Calculated properties

Compound & System & Method & Remark & Workfunction [eV] \\
\hline
FeOCl & isolated sheet & DFT (PBEsol) & not the ground state & 6.31 \\